Q: What does LC-ωPBE-D3(BJ)/SMD//B3LYP-D4 with no outer waters give for the aqueous conversion of [WO2(H2PO4)2(OH)(H2O)]⁻ (distorted octahedral, singlet, ligand bound by 2 phosphoryl O, protonated at phosphoryl O ×4) to [WO(HPO4)(H2PO4)(OH)2]⁻ (octahedral, singlet, ligand bound by 3 phosphoryl O, protonated at phosphoryl O ×3) (balanced by liquid water; ligand, in any protonation state: phosphate) (remark: not checked against measurements)?
A: The change in standard Gibbs free energy at 25 °C is 25.0 kJ mol⁻¹.

Q: What does r2SCAN-D4/SMD//B3LYP-D4 with no outer waters give for the aqueous conversion of [CeF2(OH)(H2O)5]⁺ (dodecahedral, singlet) to [CeF2(OH)(H2O)4]⁺ (capped trigonal prismatic, singlet) (any H2O consumed or released counted as liquid water) (remark: not checked against measurements)?
A: The change in standard Gibbs free energy at 25 °C is 0.6 kJ mol⁻¹.

Q: What does ωB97M-V/SMD//B3LYP-D4 with no outer waters give for the aqueous conversion of [Bi(H3SiO4)(OH)(H2O)5]⁺ (distorted pentagonal bipyramidal, singlet, ligand bound by 1 O, protonated at O ×3) to [Bi(H3SiO4)(OH)(H2O)4]⁺ (pentagonal pyramidal, singlet, ligand bound by 1 O, protonated at O ×3) (balanced by liquid water; ligand, in any protonation state: silicate) (remark: not checked against measurements)?
A: The change in standard Gibbs free energy at 25 °C is -12.7 kJ mol⁻¹.

Q: What does r2SCAN-D4/SMD//B3LYP-D4 with no outer waters give for the aqueous conversion of [Sc(C5H7O2)(OH)(H2O)3]⁺ (octahedral, singlet, ligand bound by 2 carbonyl O) to [Sc(C5H7O2)(OH)(H2O)4]⁺ (pentagonal bipyramidal, singlet, ligand bound by 2 carbonyl O) (balanced by liquid water; ligand, in any protonation state: acetylacetonate) (remark: not checked against measurements)?
A: The change in standard Gibbs free energy at 25 °C is 11.2 kJ mol⁻¹.

Q: What does ωB97M-V/SMD//B3LYP-D4 with 12 explicit outer waters and a learned potential's vibrations give for the aqueous conversion of [AgBr(H2O)3] (tetrahedral, singlet) to [AgBr(H2O)] (linear, singlet) (any H2O consumed or released counted as liquid water) (remark: not checked against measurements; unsure by about 10 kJ/mol)?
A: The change in standard Gibbs free energy at 25 °C is 10.0 kJ mol⁻¹.

Q: What does ωB97M-V/SMD//B3LYP-D4 with 12 explicit outer waters and a learned potential's vibrations give for the aqueous conversion of [Y(SO4)2(H2O)6]⁻ (square antiprismatic, singlet, ligand bound by 2 sulfuryl O) to [Y(SO4)2(H2O)5]⁻ (capped octahedral, singlet, ligand bound by 2 sulfuryl O) (balanced by liquid water; ligand, in any protonation state: sulfate) (remark: not checked against measurements; unsure by about 10 kJ/mol)?
A: The change in standard Gibbs free energy at 25 °C is 21.0 kJ mol⁻¹.

Task: estimate the ωB97M-V/SMD//B3LYP-D4 with no outer waters result for the aqueous conversion of [Mn(C5H7O2)(OH)(H2O)2] (distorted trigonal bipyramidal, sextet, ligand bound by 2 carbonyl O) to [Mn(C5H7O2)(OH)(H2O)] (tetrahedral, sextet, ligand bound by 2 carbonyl O) (balanced by liquid water; ligand, in any protonation state: acetylacetonate) (remark: not checked against measurements).
Answer: change in standard Gibbs free energy at 25 °C 8.9 kJ mol⁻¹

Q: What does PBE0-D3(BJ)/SMD//B3LYP-D4 with no outer waters give for the aqueous conversion of [Ce(H2PO2)(H2O)7]²⁺ (dodecahedral, doublet, ligand bound by 1 O) to [Ce(H2PO2)(H2O)6]²⁺ (pentagonal bipyramidal, doublet, ligand bound by 1 O) (balanced by liquid water; ligand, in any protonation state: hypophosphite) (remark: not checked against measurements)?
A: The change in standard Gibbs free energy at 25 °C is 7.2 kJ mol⁻¹.

Task: estimate the ωB97M-V/SMD//B3LYP-D4 with 12 explicit outer waters and a learned potential's vibrations result for the aqueous conversion of [Sr(C5H7O2)(OH)(H2O)5] (square antiprismatic, singlet, ligand bound by 2 carbonyl O) to [Sr(C5H7O2)(OH)(H2O)5] (capped trigonal prismatic, singlet, ligand bound by 1 carbonyl O) (ligand, in any protonation state: acetylacetonate) (remark: not checked against measurements; unsure by about 10 kJ/mol).
Answer: change in standard Gibbs free energy at 25 °C 8.0 kJ mol⁻¹

Task: estimate the LC-ωPBE-D3(BJ)/SMD//B3LYP-D4 with no outer waters result for the aqueous conversion of [Ce(C10H12N2O8)(OH)]²⁻ (roughly pentagonal bipyramidal, doublet, ligand bound by 2 amine N and 4 carboxyl O) to [Ce(C10H12N2O8)(OH)(H2O)]²⁻ (dodecahedral, doublet, ligand bound by 2 amine N and 4 carboxyl O) (balanced by liquid water; ligand, in any protonation state: ethylenediaminetetraacetate) (remark: not checked against measurements).
Answer: change in standard Gibbs free energy at 25 °C 15.2 kJ mol⁻¹

Q: What does ωB97M-V/SMD//B3LYP-D4 with no outer waters give for the aqueous conversion of [Bi(C6H4O7)(H2O)3]⁻ (distorted pentagonal pyramidal, singlet, ligand bound by 1 alcohol O and 2 carboxyl O) to [Bi(C6H4O7)(H2O)4]⁻ (pentagonal bipyramidal, singlet, ligand bound by 1 alcohol O and 2 carboxyl O) (balanced by liquid water; ligand, in any protonation state: citrate) (remark: not checked against measurements)?
A: The change in standard Gibbs free energy at 25 °C is 10.0 kJ mol⁻¹.

Q: What does ωB97M-V/SMD//B3LYP-D4 with 12 explicit outer waters and a learned potential's vibrations give for the aqueous conversion of [Cd(C2H3O2)(OH)(H2O)3] (octahedral, singlet, ligand bound by 2 carboxyl O) to [Cd(C2H3O2)(OH)(H2O)4] (octahedral, singlet, ligand bound by 1 carboxyl O) (balanced by liquid water; ligand, in any protonation state: acetate) (remark: not checked against measurements; unsure by about 10 kJ/mol)?
A: The change in standard Gibbs free energy at 25 °C is 1.0 kJ mol⁻¹.